Calculations on the (110) Ti<sub>4</sub>NiZn surface (P4/mmm) (4.2 Å thick film) with r2SCAN yield a work function of 4.05 eV.
With r2SCAN+D3(BJ), we obtain for a two-dimensional (2D) nanosheet of WSSe (Pnnm) (2-layer) (remark: doubtful) a mean electron mass of 0.75 electron masses.